Compound & Space group & Case & Functional & Result \\
\hline
ordered PbS$_{0.5}$Te$_{0.5}$ & R-3m & - & HSE & calculated direct band gap 0.954 eV \\
Ir1 Pt10 Rh1 & C2/m & +1.5% (001) biaxial strain & r²SCAN+SOC & DOS within ~0.4 eV of E$_F$ 1.395 states/eV per atom \\